Computed values

At the r2SCAN+rVV10 level, cubic ScAl₃(111) deposited on hexagonal Pm(0001) shows a work of separation (WoS) of 2.42 J/m2, a shortest interatomic distance across the interface of 2.98 Å and a CPD of 1.06 eV.